Formula & Symmetry & System & Theory & Remark & Result \\
\hline
Li diffusion along the Σ11 (113)[1-10] symmetric tilt grain boundary in fcc Rh & - & - & r2SCAN meta-GGA & this method missed its lab check & migration barrier of the pair of substitutional Li and a vacancy on Rh sites (along [1-10]) 1.06 eV; migration barrier of the pair of substitutional Li and a vacancy on Rh sites (along [33-2]) 1.79 eV; migration barrier of the Li interstitial or interstitialcy (along [1-10]) 2.03 eV; migration barrier of the Li interstitial or interstitialcy (along [33-2]) 2.18 eV \\
Si$_{2}$H$_{6}$ on Si(111) terminated by one Cl atom per surface Si atom & - & coverage 0.87 × 10¹⁴ cm⁻², molecular state & r²SCAN+rVV10 & at best metastable, as a reacted form is lower in r2SCAN+rVV10 & deformation energy of the surface 0.00 eV; deformation energy of the adsorbate 0.01 eV; interaction energy of the deformed adsorbate and surface -0.21 eV; nonlocal dispersion term of the adsorption energy -0.16 eV \\
amorphous Al2O3 on amorphous InGaZnO4 & - & Al atom (bonded to 4 O at 1.77 to 1.85 Å and 1 Cl at 2.36 Å; bonded to the added Cl; 0.3 Å into the amorphous InGaZnO4 from the interface) at an O vacancy with added 2 Cl (charge 0; 0.4 Å into the amorphous InGaZnO4 from the interface) in a stack & HSE06 ΔSCF & atoms' shifts narrowly missed their lab check; one small model of the interface; includes a wider rearrangement of the stack; the frozen core made Al's shifts 12% off in test molecules; the band offset between the layers probably has the wrong sign & core-level Al 2p binding-energy shift (relative to the mean line inside the amorphous Al2O3 without the defect) -0.36 eV \\
W(110)/wz-AlN(0001)/W(110) heterostructure under short-circuit conditions & - & 8 cation planes thick, bcc W strained to fit the film, abrupt single-domain model, polarized from bottom to top, with one N vacancy in the outermost layer at the top interface, one per 42 Å², neutral cell & RPBE on r²SCAN+rVV10 geometries & not checked against measurements & vacancy formation energy (relative to N2 at 0 K, uncorrected) 2.93 eV \\
MgO & Fm-3m & N on O's site next to Ti on Mg's site, in its lowest form at each charge & r2SCAN meta-GGA & not checked against measurements & lowest principal value of the elastic dipole (positive if it expands the crystal) (charge +1, Fermi level at the valence band top) 3.0 eV; middle principal value of the elastic dipole (positive if it expands the crystal) (charge +1, Fermi level at the valence band top) 3.0 eV; highest principal value of the elastic dipole (positive if it expands the crystal) (charge +1, Fermi level at the valence band top) 3.1 eV \\
Cd1 Mg3 Te4 & P-43m & bismuth-on-cadmium substitution, atomically ordered alloy & DD-RSH-CAM & spin-orbit coupling matters here, and is left out; a charge may not be stable & transition level above valence band (+2/+1) 0.18 eV; transition level below conduction band (+2/+1) 3.17 eV \\
gallium zinc oxide (amorphous, 1 Ga per 1 Zn) & - & O atom (bonded to 2 Ga and 1 Zn; 2.97 Å from the defect) at an O vacancy (charge +2; the missing O was bonded to 1 Ga and 2 Zn; nearest metals Ga at 2.3 Å, Zn at 2.4 Å, Zn at 2.9 Å, Ga at 2.9 Å and Ga at 3.1 Å) & LAK on r²SCAN geometries & such values missed their lab check; a learned potential made the glass & quadrupole coupling C_Q of ¹⁷O 4.91 MHz \\
the reaction TiBr4* + SiI3* → TiBr3* + SiBrI3* on Si-terminated TiSi(210) (axes b < c < a) & - & - & harmonic transition-state theory on rev-vdW-DF2 & this method missed its lab check on barriers; an adsorbate has partly split; close to its periodic image, so may depend on the cell's size & log10 of the forward rate constant in s⁻¹ (200 °C, per site at unit coverages) 0.2; log10 of the forward rate constant in s⁻¹ (300 °C, per site at unit coverages) 2.4; log10 of the forward rate constant in s⁻¹ (400 °C, per site at unit coverages) 3.9; log10 of the backward rate constant in s⁻¹ (300 °C, per site at unit coverages) 5.8 \\
MgZnO$_{2}$ (Pmc21) with 12.5% of the Zn sites occupied by W (2.6×10²¹ cm⁻³) & - & ordered alloy, neutral dopant supercell, cell not relaxed after doping (undoped r2SCAN lattice), m site, no spin-orbit & HSE06 on r²SCAN geometries & not checked against measurements; the host is distorted throughout the cell; another form is close in energy, and other methods may prefer it; one dopant per cell can't show mixed charge states & number of free carriers per dopant in the host's bands 0.00 \\
indium gallium oxide (amorphous, 3 In per 1 Ga) & - & O atom (bonded to 2 In and 1 Ga; 2.67 Å from the defect) at an O vacancy with one H 3.6 Å away (charge -1; as H on metal; the missing O was bonded to 3 In and 1 Ga; the metals nearest to the vacant site are Ga at 1.3 Å, In at 1.7 Å, In at 2.6 Å, In at 2.6 Å and In at 3.7 Å) & r2SCAN meta-GGA & not checked against measurements; a learned potential made the glass; metals trap two of the electrons, and in HSE06 such forms are almost never as stable as charge +1; without the cell's charged background, about 0.2 eV higher per unit of positive charge; with the core hole its sign may differ & initial-state O 1s binding-energy shift (relative to its element's mean in the defect-free film) 0.10 eV; initial-state O 1s binding-energy shift (relative to the same atom without the defect) 0.11 eV \\
β-Si$_{3}$N$_{4}$(0001) surface terminated with 6.0 NH$_{2}$ and 6.0 NH per nm² & - & band of the symmetric Si-Cl stretch of Cl bonded to Si (mixed with the skeletal bend at Si bonded to C, two Cl and N; one mode per cell) at the reacting site after the step N-H* + Si(nPr)Cl3 → N-Si(nPr)Cl2* + HCl, cell area 1.5 nm² & DFT (PBEsol) & not checked against measurements; the product may have lower forms; less sure, as it couples to atoms that were held & infrared intensity (per cell, field normal to the surface) 12 km/mol \\
hafnium zirconate & Pc & scandium–aluminum defect pair (Sc$_{\mathrm{Hf}}$–Al$_{\mathrm{Zr}}$), polar orthorhombic phase, Hf and Zr in alternate (001) planes, charge -1, spin 1/2, about C1 symmetry, nucleus: Zr with 7 O at 2.03 to 2.31 Å, 4.72 Å from the atom with the most spin & DD-PBE0 on HSE06 geometries & this charge is never the stable one; the isotropic part lacks core polarization & axial ⁹¹Zr hyperfine coupling b (A∥ = a + 2b) -0.75 MHz \\
dissociation of adsorbed CHCHCHCHCHC into adsorbed CCHCHCHCHC and H on the Al/Ru-terminated RuAl(110) surface & - & - & r²SCAN+rVV10//rev-vdW-DF2 & not checked against measurements; the slab's lower magnetic state isn't used & reaction energy (each species adsorbed separately) -0.45 eV \\
bare tetragonal SrTiO3(001), TiO2-ended & - & ordered monolayer of the carboxylic acid C19H38O2 (R-COOH → RCOO* + H*, R = octadecyl, H* on a surface anion), 1-molecule cell, 3.3 molecules/nm² & optB88-vdW on rev-vdW-DF2 geometries & this kind of calculation missed its lab check; such changes were mostly too negative & change in work function on coating (the step in the vacuum level, with no band bending) -0.94 eV \\
S3 Se1 Zn4 & P-43m & strontium-on-zinc substitution, atomically ordered alloy & DD-RSH-CAM & a charge may not be stable & transition level above valence band (+2/0) 0.17 eV; transition level below conduction band (+2/0) 3.54 eV \\
antipolar Pbca ZrO$_{2}$ (100) slab in vacuum (6 cation layers) & - & indices based on a 10.1 × 5.3 × 5.1 Å unit cell, -3% in-plane biaxial strain, no adsorbates & r²SCAN+rVV10 & not checked against measurements; it may have no barrier to the lower form; only metastable & mean bond length of O bound to 2 cations (at the face with the lower vacuum level) 2.02 Å; mean Bader charge of O bound to 2 cations (at the face with the lower vacuum level) -1.27 e; mean bond length of O bound to 3 cations (at the face with the lower vacuum level) 2.10 Å; mean Bader charge of O bound to 3 cations (at the face with the lower vacuum level) -1.33 e; mean bond length of O bound to 4 cations (at the face with the lower vacuum level) 2.20 Å; mean Bader charge of O bound to 4 cations (at the face with the lower vacuum level) -1.34 e \\
reaction Hf(NH2)CpCl2* → HfCpCl2* + NH2* on Hf/N-terminated HfN(100) & - & - & optB88-vdW//rev-vdW-DF2 & this method puts whole depositions too far uphill & reaction energy (each species adsorbed separately) 0.66 eV \\
amorphous InGaZnO$_{4}$ slab bearing 6.9 OH per square nanometer of surface & - & band of the O-H stretch of OH bonded to Ga (one mode per cell) at the reacting site after the step O-HfCl3* + H2O → O-HfCl2(OH)* + HCl (earlier: HfCl4 binds at O-H and loses Cl as HCl), cell area 1.2 nm² & rev-vdW-DF2 & one small patch, and a learned potential made the glass; other bonds also changed, which the equation doesn't show; the product may have lower forms & mean length of the stretching bonds 0.972 Å \\
amorphous In-Ga-Zn oxide (In:Ga:Zn = 2:3:1) & - & O atom (neighbours Ga at 1.81 Å (which has 4 O), Ga at 1.86 Å (4 O), In at 2.12 Å (6 O); 2.06 Å from the defect) at an O vacancy (charge +2; the missing O was bonded to 1 In and 2 Ga; nearest metals Ga at 2.3 Å, Ga at 2.4 Å, In at 2.6 Å, Zn at 2.8 Å and Ga at 3.1 Å), 1 eV broadening, energy scale calibrated to ZnO's measured peak & r²SCAN with a full core hole & such values missed their lab check; a learned potential made the glass; includes a lasting rearrangement of the glass & onset of the O K-edge absorption (where the cross-section reaches 0.25 Mb) 532.92 eV; centroid of the O K-edge absorption (over 528 to 548 eV) 538.82 eV; peak energy of the O K-edge absorption (1st of 3 peaks) 534.5 eV; peak energy of the O K-edge absorption (2nd of 3 peaks) 540.0 eV; peak energy of the O K-edge absorption (3rd of 3 peaks) 544.2 eV \\
gaseous Te(SMe)2 & - & name: bis(methanethiolato)tellurium & binary-encounter-Bethe (BEB) theory on G0W0 levels//ωB97X-D3(BJ) & this method missed its lab check & peak total electron-impact ionization cross section 20.4 Å² \\
an O vacancy with added 2 F near the interface of HfO2 on Ge(001) & - & 0.4 Å into the amorphous HfO2 from interface 1, the upper (001) face of Ge against HfO2 & HSE06 hybrid DFT & one site in one model & net spin moment (charge state -2) 0.00 μB \\
the gas-phase dissociation Ru(CO)4(py) → Ru(CO)3(py) + CO & - & py: pyridine & B2GP-PLYP-D3(BJ)//ωB97X-D3(BJ) & not checked against measurements & bond dissociation energy at 0 K 1.16 eV \\
tantalum disilicide & P6$_{2}$22 & Cl$_{\mathrm{i}}$ migration, along the fastest axis, which lies in the (001) plane, Cl$_{2}$ pressure of 1 bar, dilute-solution approximation, ignoring compound phases & r²SCAN+rVV10 + harmonic transition-state theory on rescaled r²SCAN geometries and vibrations & not checked against measurements; one saddle of the network is mostly a move of host atoms, with an assumed prefactor & log10 of the permeability in atoms/(m s) (100 °C) -82.3; log10 of the permeability in atoms/(m s) (400 °C) -37.8; log10 of the permeability in atoms/(m s) (800 °C) -17.2 \\
uncoated rutile-phase TiO$_{2}$(110) & - & ordered monolayer of the carboxylic acid C7HF5O2 (R-COOH → RCOO* + H*, R = pentafluorophenyl, H* on a surface anion), 2-molecule cell, 3.49 molecules/nm² & BEEF-vdW on rev-vdW-DF2 geometries & not checked against measurements; sensitive to the slab's thickness & reaction energy per molecule (from the uncoated surface and the gas, negative if favourable) -1.56 eV \\